Calculated properties

Within r2SCAN meta-GGA, TiPrN₂ [Pmmn] is found to have a crystallographic density D_x of 6.57 g/cc, a decomposition energy (negative if stable) of 46 meV per atom and a DOS(E_F) of 0.37 per eV per atom.
Within r2SCAN meta-GGA, a (150) slab of C49-titanium disilicide is found to have a γ_surf of 1.75 J m⁻².
Within AMSET (on r2SCAN's bands), monoclinic Cu₂SiS₃ [Cc] is found to have an electron drift mobility in the photodiode of 473.6 cm² V⁻¹ s⁻¹ and a photodiode hole mobility μ_h of 39.1 cm² V⁻¹ s⁻¹.
The (100) surface of NiSbSe [P213] (no spin) was studied in r2SCAN meta-GGA, where its work function equals 4.74 eV.
ScSbO₃ [R3m] was studied in r2SCAN meta-GGA, where its magnetic moment per atom equals 0.00 μB/atom.
Within r2SCAN meta-GGA, a (202̄1) slab of Zn₃Au₂Y [P6/mmm] is found to have a work function of 3.96 eV.
Rh₅VSc₂B₂ [P4/mbm] was studied in r2SCAN meta-GGA, where its largest atomic magnetic moment equals 1.28 μB, its net magnetization equals 0.00 T, its absolute value of the spin polarization at E_F equals 0.00 % and its E(lowest non-FM order) − E(FM) equals -13 meV per magnetic atom.
Within r2SCAN meta-GGA, FeIr8 [I4/mmm] is found to have a crystallographic density D_x of 20.98 g/cc, a decomposition energy (negative if stable) of 38 meV per atom, an E_coh of 6.88 eV/atom and a DOS(E_F) of 0.87 per eV per atom.
zinc-blende thallium phosphide was studied in Boltzmann equation in r2SCAN, where its off-diagonal fraction κ_OD/κ_L at room temperature (BTE, r2SCAN) equals 1.00 % and its average relative linewidth ⟨Γ/ω⟩ at room temperature from the r2SCAN phonon Boltzmann equation equals 0.70 %.
A (110) slab of Zn₅Au₅Sr₂ [Cmmm] was studied in r2SCAN meta-GGA, where its γ_surf equals 0.85 J m⁻².
W₃TiN₄ [Pm3̄m] was studied in r2SCAN meta-GGA, where its crystallographic density D_x equals 13.57 g/cc, its decomposition energy (negative if stable) equals 539 meV per atom and its DOS(E_F) equals 0.58 per eV per atom.
KNbAs2O8 [P21/c] was studied in G0W0 from r2SCAN (with r2SCAN's spin-orbit coupling added), where its calculated direct bandgap E_g,dir (G0W0 with SOC) equals 6.49 eV and its calculated G0W0+SOC direct–fundamental gap difference equals 0.00 eV.